First-principles data

Formula & Symmetry & Case & Theory & Remark & Result \\
\hline
Li1 Rh3 & Imm2, no. 44 & single-crystalline, (100) top surface, in-plane current with I ⟂ [001], specularity parameter p = 0 at all surfaces & r²SCAN + a Boltzmann size-effect model & not checked against measurements; its bulk resistivity comes from a calculation that missed its lab check & thin-film resistivity at 295 K (5 nm thick) 27.1 μΩ cm; thin-film resistivity at 295 K (10 nm thick) 23.0 μΩ cm; thin-film resistivity at 295 K (20 nm thick) 20.7 μΩ cm \\
MoPt2-type WPt2 & - & Fuchs–Sondheimer p = 0, no grain-boundary scattering, averaged over orientations & r²SCAN with spin–orbit coupling + a Boltzmann size-effect model & not checked against measurements; its bulk resistivity comes from a calculation that missed its lab check & thin-film resistivity at 295 K (5 nm thick) 44.7 μΩ cm; thin-film resistivity at 295 K (10 nm thick) 36.8 μΩ cm; thin-film resistivity at 295 K (20 nm thick) 32.8 μΩ cm; thin-film resistivity at 295 K (50 nm thick) 30.5 μΩ cm \\
monoclinic CoGe & C2/m & (100) top surface, current along [010], single crystal with fully diffuse surfaces & r²SCAN + a Boltzmann size-effect model & not checked against measurements; its bulk resistivity comes from a calculation that missed its lab check & thin-film resistivity at 295 K (5 nm thick) 8.56 μΩ cm; thin-film resistivity at 295 K (10 nm thick) 7.37 μΩ cm; thin-film resistivity at 295 K (20 nm thick) 6.75 μΩ cm \\
CaAg2 & Imma & averaged over orientations, single crystal with fully diffuse surfaces & r²SCAN with spin–orbit coupling + a Boltzmann size-effect model & not checked against measurements; its bulk resistivity comes from a calculation that missed its lab check & thin-film resistivity at 295 K (5 nm thick) 22.8 μΩ cm; thin-film resistivity at 295 K (10 nm thick) 15.9 μΩ cm; thin-film resistivity at 295 K (20 nm thick) 12.0 μΩ cm; thin-film resistivity at 295 K (50 nm thick) 9.56 μΩ cm \\